Calculated properties

Calculations on SrNi4O8 [R-3m] with r2SCAN+U with the gap of HSE06, with independent particles yield an imaginary part of the film's refractive index at 193 nm of 1.13 and a film refractive index at 193 nm of 1.29.